Computed values

[r²SCAN+rVV10] Ru(0001) slab, initially bare, with F surface coverage of 11.9 atoms per square nanometre, surface area of 0.76 nm² per cell (remark: from a provisional projection): mean ICOHP per F–Ru bond, added F with 1 Ru neighbours = -4.12 eV, avg. F-Ru bond order from ICOBI, added F on 1 Ru = 0.47